With G0W0@ωB97X-D3(BJ)//ωB97X-D3(BJ), we obtain for gaseous SbHF2 (name: difluorohydridoantimony) (remark: not checked against measurements) a BE of occupied level 8 (levels counted from the highest, degeneracies grouped) of 19.7 eV and a BE of occupied level 9 (levels counted from the highest, degeneracies grouped) of 36.0 eV.
Calculations on the one-electron reduction of aqueous [Co(C5H7O2)(H2O)4]²⁺ to [Co(C5H7O2)(H2O)4]⁺ (ligand, in any protonation state: acetylacetonate) with ωB97M-V/C-PCM//B3LYP-D4 with no outer waters and a literature proton hydration energy (remark: the same calculation in ωB97M-V/SMD missed its lab check) yield an E° vs SHE of 2.21 V.
With PBEsol + Kubo-Greenwood, we obtain for randomly distributed W_Ru substitutional defects in Ru in P63/mmc (defect-to-lattice-site ratio 12.0:100, frozen ions, orientationally averaged) an electrical resistivity in the T → 0 limit of 18.5 uOhm cm and a residual electrical resistivity normalized by defect concentration of 1.5 μΩ cm per % of sites.
With r²SCAN, we obtain for beryllium- and zirconium-codoped wurtzite GaN, with 4.17% and 4.17% of cation sites occupied, respectively (no applied stress, one SQS realization with cell contents Ga44Be2Zr2N48) (remark: not checked against measurements) an electromechanical coupling coefficient k_t² of 1.7 %.
Calculations on the transfer of one hydrogen atom from HCOOH* to the surface, leaving HCOO*, on Ir(111) initially covered with 1.9 EtCp groups/nm² (supercell area of 1.61 nm²) with rev-vdW-DF2 yield an O-H bond length in the transition state (breaking bond) of 1.29 angstrom, an imaginary frequency of the transition state (magnitude, rigid slab) of 872 1/cm, a Bader charge on the adsorbate in the transition state (net) of -0.27 e and a zero-point energy correction to the forward activation energy of -0.16 eV.
Calculations on Y at an Ta site in a-Ta50N32O18 (arithmetic mean over sites) with PBEsol on r2SCAN geometries (remark: not checked against measurements; a learned potential made the glass; only 2 sites gave a value; sites were chosen for an easy hop of the host's atom) yield a vacancy binding energy, E_b, with a neighbouring Ta vacancy (positive if attractive) of 0.28 eV and a ΔQ relative to Ta self-diffusion (ΔE_m − E_b, vacancy mechanism, E_b > 0 for attraction) of -1.75 eV.
Calculations on the F adatom on the Si-terminated PtSi(011) surface (lattice setting b < a < c, 1.3 × 10¹⁴ F atoms/cm², preferred site) with RPBE on rescaled rev-vdW-DF2 geometries (remark: the same calculation in rev-vdW-DF2 missed its lab check on pure metals) yield an E_ads (F, ref. HF − ½ H2 gas), negative if exothermic of -1.65 eV.
With HSE06//r2SCAN+rVV10, we obtain for the reaction H2S(g) → S(surface) + H2(g) on initially clean Ge(100)-p(2×2) with buckled dimers after adsorption of 0.8 S atoms per nm² (1.28 nm² supercell) (remark: r2SCAN+rVV10 missed its lab check on metals) an integral reaction energy at this coverage, averaged from zero coverage of -0.54 eV.
With HSE06, we obtain for a carbon-on-nitrogen substitution adjacent to a boron vacancy in hexagonal BN (at the measured lattice, charge -1, spin 1/2, about C1 symmetry, nucleus: B with 2 N at 1.40 to 1.45 Å and 1 C at 1.56 Å, 1.56 Å from the atom with the most spin) (remark: a lower, rearranged state exists; in a test radical the isotropic part was over 25% off the all-electron value) an isotropic hyperfine parameter a for ¹¹B of -17.5 MHz and a ¹¹B anisotropic hyperfine constant b (A∥ = a + 2b) of 3.37 MHz.
Calculations on a free-standing (10-10) film of 6 cation layers cut from wurtzite (P63mc) GaN (2×1 cell, bare, doped with 1 In for Ga per 33 Å² cell, dopants in the second cation layer) with r2SCAN+rVV10 (remark: not checked against measurements) yield a solution energy (taking up wurtzite InN and giving off wurtzite GaN) of 0.267 eV per In and a change in the vacuum level difference across the slab relative to the undoped slab (surface closer to the dopants minus surface farther away) of -0.18 eV.
Calculations on the etch step *GeF + *O + HF(g) + HF(g) → *GeF-F + *O-H + HF(g) (HF splitting its H-F bond over GeF and O, with a second HF as the proton's relay) on fluorinated rutile-phase GeO2(110) carrying 5.6 on-top F and 5.6 bridging F per nm² (cell area 1.07 nm²) with r2SCAN+rVV10 (remark: sensitive to the slab's thickness) yield a slab valence band maximum (VBM) including surface states, relative to vacuum, before reaction of -9.76 eV and an energy of the lowest unoccupied state of the initial slab, referenced to vacuum of -7.01 eV.
With RPBE ΔSCF on r2SCAN+rVV10 geometries, we obtain for an O atom (bonded to C, and to 3 Co of the surface) of intact adsorbed CF3COOH on Co(0001) (clean surface) (1.19 nm⁻² coverage) (remark: its lab check passed, but had no case like this) an O 1s core-level binding energy relative to E_F (calibrated against one experimental peak) of 531.13 eV.
Calculations on a Ga atom (bonded to 3 N at 1.87 to 1.89 Å; 0.0 Å from the defect's centre; 1.2 Å into the GaN from the interface at the Ga face (0001) of GaN) at a Ga dangling bond (backed by three N) (charge +1; 1.2 Å into the GaN from the interface at the Ga face (0001) of GaN) in a stack of Al2SiO5-covered GaN(0001) with HSE06 (remark: one small model of the interface) yield an IAO-derived net atomic charge q(Ga) in the ground state of 0.95 e.
With LAK on r2SCAN geometries, we obtain for an O atom (bonded to 4 Zn at 1.90 to 2.05 Å) in amorphous In-Ga-Zn-O (In:Ga:Zn = 5:1:6) (quenched, defect-free, sample ID 6) (remark: such values missed their lab check; a learned potential made the glass; the sign means little, as η is near 1) a C_Q (e²qQ/h) of ¹⁷O of -2.82 MHz.
Calculations on 6-atom Mg cluster on α-cristobalite SiO2(101) with 4.9 F per 100 Å² (lowest-energy geometry found, no chemical reaction with the support) with PBEsol (remark: the same calculation in r2SCAN+rVV10 missed its lab check) yield an energy gain per atom on clustering of isolated adatoms (positive if clustering is favourable) of 0.47 eV, a dissociation energy for loss of one atom as an isolated adatom of 0.61 eV, an excess energy per atom relative to the bulk metal of 1.19 eV, an energy released per atom on forming the adsorbed cluster from free gas-phase atoms (positive if exothermic) of 0.52 eV, a ΔE of fission into supported clusters of size 4 and 2 of 0.95 eV and a ΔE of fission into supported clusters of size 3 and 3 of 1.53 eV.
Calculations on a regular Si-Si bond with an added F atom near the Si4O5N2/Si(001) interface (0.1 Å deep in a-Si4O5N2, measured from interface 2) with HISS (remark: one site in one model; a lower state of another sort isn't counted; the defect moves or rebonds away from this site; includes a wider rearrangement of the stack; its depth differs with its charge; not checked against measurements) yield a binding energy relative to an isolated F atom with the Fermi level at the Si conduction band minimum (positive = bound) of 4.16 eV.
Calculations on a chromium-on-tin substitution in tetragonal rutile SnO2 (N↑ − N↓ equivalent to 1 μB at q = +1 and 2 μB at q = 0) with r²SCAN (remark: the spin is unsure; such values missed their lab check) yield a photoluminescence linewidth at 0 K for recombination of a conduction-band electron with the defect in charge state +1 of 0.48 eV.
With HSE06 ΔSCF on r2SCAN+rVV10 geometries, we obtain for a C atom (in a molecule with no bond to the surface; bonded to 3 H and Si; one of 2 alike) of intact adsorbed SiMe2(NMe2)2 on amorphous Si3N4 with 4.3 NH2 and 4.3 NH per nm² (coverage 0.86 per nm²) (remark: not checked against measurements; one small patch, and a learned potential made the glass; the surface is metastable, as it has a lower form) a carbon 1s core-level shift (CLS) vs. the C atom with 3 H and one Si as nearest neighbours in the free SiMe2(NMe2)2 molecule of -0.56 eV.
With HSE06, we obtain for a nickel interstitial in B3 AlP (uncharged) (remark: rough, as an atom is too loosely held to be harmonic) a Ni–P bond-stretching force constant (4 nearest P neighbours) of 1.8 eV/Å² and a Ni–Al bond-stretching force constant (6 nearest Al neighbours) of 0.2 eV/Å².
With r2SCAN+rVV10//rev-vdW-DF2, we obtain for the reaction Rh(acac)3* → Rh(acac)2* + acac* on Rh(100) (acac: acetylacetonate) (remark: the same calculation in rev-vdW-DF2 missed its lab check; DFT didn't follow the whole path) an E_TS − E_IS, with the adsorbed reactant as initial state of 0.64 eV and a transition-state energy referenced to the vapour-phase reactant of -3.07 eV.
With DD-PBE0 on HSE06 geometries, we obtain for a silicon-on-lanthanum substitution adjacent to the oxygen self-interstitial in hexagonal La2O3 in P-3m1 (q = +2, S = 1/2, approximate Cs symmetry) an integrated spin density summed over all La sites of 0.01 electrons, an integrated spin density summed over all O sites of 0.99 electrons and an integrated spin density summed over all Si sites of 0.00 electrons.
With r²SCAN, we obtain for a Zn atom (bonded to 4 O and 1 H; to 4 O without the defect; 1.99 Å from the defect) at an O vacancy with one H 2.8 Å away (charge -1; as H on metal; the missing O was bonded to 1 In, 1 Ga and 2 Zn; the metals nearest to the vacant site are Ga at 1.5 Å, In at 1.8 Å, Zn at 2.7 Å, Zn at 2.9 Å and Zn at 3.0 Å) in amorphous In-Ga-Zn-O (In:Ga:Zn = 3:1:2) (remark: not checked against measurements; a learned potential made the glass; it may ionize in a larger cell; metals trap two of the electrons, and in HSE06 such forms are almost never as stable as charge +1; without the cell's charged background, about 0.2 eV higher per unit of positive charge; with the core hole its sign may differ) an initial-state Zn 1s core-level binding energy shift relative to the Zn average in the defect-free film of -0.01 eV and an initial-state Zn 1s core-level binding energy shift relative to the same atom in the defect-free structure of -0.09 eV.
With HSE06, we obtain for a substitutional silver impurity in diamond cubic Si (remark: unreliable, as a larger cell changes the relaxation energy greatly) a lattice relaxation energy for hole capture by the -1 charge state of 0.15 eV.
With r²SCAN, we obtain for N on Si's site with added H near the interface of pseudomorphic Si0.75Ge0.25 on Si(001) (within Si0.75Ge0.25, 7.9 Å from interface no. 1) (remark: one site in one model; the passivant doesn't stay bonded at the defect; not checked against measurements) a H dissociation energy to an interstitial site 8.3 Å into Si0.75Ge0.25, E_F at E_V of Si0.75Ge0.25 (positive if bound) of 1.62 eV, a binding energy (bound if positive) versus interstitial H at a depth of 8.3 Å in Si0.75Ge0.25, Fermi energy at mid-gap of Si0.75Ge0.25 of 1.84 eV and an energy to release H into an interstitial site 8.3 Å into Si0.75Ge0.25, Fermi level at the Si0.75Ge0.25 conduction-band minimum of 1.34 eV.
With r2SCAN on HSE06 geometries, we obtain for a gallium-on-aluminum substitution adjacent to an aluminum vacancy in wurtzite AlN in P63mc (charge -1, spin 1, about C1 symmetry, nucleus: N with 2 Al at 1.86 Å and 1 Ga at 1.92 Å, 3.53 Å from the atom with the most spin) a ¹⁴N NQCC of 4.49 MHz and a Voronoi atomic spin population ρ of 0.752 electrons.
Calculations on a Si vacancy near the interface of SiO2 on Si0.75Ge0.25(110) strained to Si (6.7 Å into the Si0.75Ge0.25 from interface 1, at a site bonded to 2 Ge + 2 Si) with HSE06 (remark: one site in one model) yield a net spin moment of the cell at charge -1 of 1 Bohr magnetons, a shortest distance between neighbouring atoms across the vacancy, Si-Ge, charge state -1 of 2.84 angstrom and a maximum Hirshfeld spin moment on a single atom (Si), charge state -1 of 0.25 Bohr magnetons.
With DD-PBE0 on HSE06 geometries, we obtain for a lanthanum-on-hafnium substitution adjacent to a hydrogen interstitial in hafnon (HfSiO4) (charge -1, spin 1/2, about C1 symmetry, nucleus: Si with 4 O at 1.62 to 1.64 Å, 1.87 Å from the atom with the most spin) (remark: this charge is never the stable one; the isotropic part lacks core polarization) an isotropic ²⁹Si hyperfine parameter A_iso of 30.2 MHz and a ²⁹Si anisotropic hyperfine parameter b (with A∥ = a + 2b) of -1.48 MHz.
Calculations on one Xe atom in non-crystalline GeSe2 (diffusion bottleneck in a single cell, its center 2.17 Å from the closest atom of the guest-free glass, closest contact d(Xe–Se) = 3.50 Å) with r2SCAN on r2SCAN+rVV10 geometries (remark: not checked against measurements; a learned potential made the glass; the top is approximate, as no saddle converged) yield a permeation activation energy E_P (maximum along the most favorable pathway through the glass, measured from the free gas) of 1.29 eV and an activation energy for diffusion, from the most stable site to the top of the easiest path through the glass of 1.27 eV.
With r2SCAN+rVV10, we obtain for Hf0.5Zr0.5O2:Sr (Pca2₁, 3.12% cation-site substitution, 1.56% of O sites vacant for charge balance) (film orientation (001), biaxial strain -3%, one Zr16Hf15SrO63 SQS, switching path: uniform, via tetragonal) a mean anion–cation relative displacement of 0.556 angstrom and a path-averaged effective charge of an anion of -2.07 e.
With r2SCAN with semicore states, we obtain for a Zn atom (bonded to 4 O at 1.94 to 2.09 Å) in amorphous In-Ga-Zn-O (In:Ga:Zn = 2:1:2) (quenched, defect-free, sample ID 5) (remark: such values missed their lab check; a learned potential made the glass) a ⁶⁷Zn quadrupolar coupling constant C_Q of 19.6 MHz.
With r²SCAN, we obtain for an O atom (bonded to 1 In and 2 Ga; 3.87 Å from the defect) at an O vacancy with one H 2.3 Å away (charge -1; as H on metal; the missing O was bonded to 1 In, 1 Ga and 1 Zn; the metals nearest to the vacant site are Ga at 1.6 Å, In at 1.8 Å, Zn at 2.6 Å, Zn at 2.9 Å and Ga at 3.4 Å) in amorphous In-Ga-Zn-O (In:Ga:Zn = 2:1:1) (remark: not checked against measurements; a learned potential made the glass; metals trap two of the electrons, and in HSE06 such forms are almost never as stable as charge +1; without the cell's charged background, about 0.2 eV higher per unit of positive charge; with the core hole its sign may differ) an initial-state O 1s core-level binding energy shift relative to the O average in the defect-free film of 0.10 eV and an initial-state O 1s core-level binding energy shift relative to the same atom in the defect-free structure of 0.03 eV.
With optB88-vdW//rev-vdW-DF2, we obtain for MoO2Cl2_ad on the Si termination of tetragonal MoSi2(112) already bearing H adatoms at an areal density of 7.3 nm⁻² (supercell area of 1.24 nm²) (remark: the same calculation in rev-vdW-DF2 missed its lab check on clean surfaces; the surface itself rearranges; the layer rearranges into a higher form than its reference, and a lower one may exist; an adsorbed state may be short-lived; it may split as it lands) a binding energy to the surface (negative if bound) of -2.96 eV and a ΔE_ads relative to the clean surface (positive = weaker adsorption) of 0.06 eV.